{"formula": "TaMoW6", "sg": "Cmmm", "xc": "r2SCAN", "density of states within about 0.2 eV of the Fermi energy [states/eV per atom]": 0.388}
{"formula": "RhCu4", "sg": "I4/mmm", "xc": "r2SCAN", "density of states within about 0.2 eV of the Fermi energy [states/eV per atom]": 0.766, "directionally averaged bare plasma frequency [eV]": 6.067, "Drude plasma frequency for light polarized in the basal plane [eV]": 6.554, "c-axis Drude plasma frequency [eV]": 4.954, "product of resistivity and electron mean free path, averaged over directions [10⁻¹⁶ Ω m²]": 7.253, "bulk resistivity × MFP, basal plane [10⁻¹⁶ Ω m²]": 6.206}
{"formula": "ZrTa2MoB4", "sg": "Pmm2", "xc": "HISS+SOC", "density of states within about 0.2 eV of the Fermi energy [states/eV per atom]": 0.164}
{"formula": "Au2MgZn", "sg": "#123", "xc": "r2SCAN+SOC", "density of states within about 0.2 eV of the Fermi energy [states/eV per atom]": 0.246}
{"formula": "CuIrRhW", "sg": "#119", "xc": "LDA", "density of states within about 0.2 eV of the Fermi energy [states/eV per atom]": 0.437, "Fermi velocity averaged over the Fermi surface [10⁵ m/s]": 5.726}
{"formula": "Pb5C4Ge", "sg": "Cm", "xc": "PBEsol", "density of states within about 0.2 eV of the Fermi energy [states/eV per atom]": 0.109}
{"formula": "SiV", "sg": "#198", "case": "in the unit cell of CrSi", "xc": "PBEsol", "density of states within about 0.2 eV of the Fermi energy [states/eV per atom]": 0.455}
{"formula": "Cu4Sn", "sg": "#87", "case": "biaxially strained by +0.8% in the (001) plane", "xc": "PBEsol", "density of states within about 0.2 eV of the Fermi energy [states/eV per atom]": 0.260, "E_strained − E_unstrained [meV atom⁻¹]": 0.454, "average in-plane stress (σxx + σyy)/2 (tensile > 0) [GPa]": 0.549}
{"formula": "Au2BaGa2", "sg": "#139", "case": "[001] axis strained uniaxially by +2.25%", "xc": "LDA (VWN)", "density of states within about 0.2 eV of the Fermi energy [states/eV per atom]": 0.574}
{"formula": "AgTiZr2", "sg": "#131", "xc": "LDA", "density of states within about 0.2 eV of the Fermi energy [states/eV per atom]": 1.370}
{"formula": "BaCd2", "sg": "#227", "xc": "LDA", "density of states within about 0.2 eV of the Fermi energy [states/eV per atom]": 0.991}
{"formula": "SSe3SnTa", "sg": "#156", "case": "shear strain of +3% between the [11-20] and [1-100] directions", "xc": "HSE06+D3(BJ)", "density of states within about 0.2 eV of the Fermi energy [states/eV per atom]": 0.272, "E_strained − E_unstrained [meV atom⁻¹]": 3.057, "shear stress τ [GPa]": 1.584}
{"formula": "PdTe4Ti", "sg": "#164", "xc": "OFR2", "remark": "doubtful: the average over energy may be far from the value at the Fermi level itself, and can even change the other way", "density of states within about 0.2 eV of the Fermi energy [states/eV per atom]": 0.514}
{"formula": "N4NbRuTa2", "sg": "#25", "xc": "HSEsol", "density of states within about 0.2 eV of the Fermi energy [states/eV per atom]": 0.235}
{"formula": "CuMg2Pt", "sg": "#65", "case": "in the unit cell of Mg2PtPd", "xc": "r2SCAN", "density of states within about 0.2 eV of the Fermi energy [states/eV per atom]": 0.315, "directionally averaged bare plasma frequency [eV]": 7.011, "product of resistivity and electron mean free path, averaged over directions [10⁻¹⁶ Ω m²]": 10.16}
{"formula": "CaCo2O6", "sg": "#162", "xc": "optB86b-vdW", "density of states within about 0.2 eV of the Fermi energy [states/eV per atom]": 0.568, "spin polarization near the Fermi level [%]": -93.05, "largest local spin magnetic moment μ_spin [μB]": 1.072}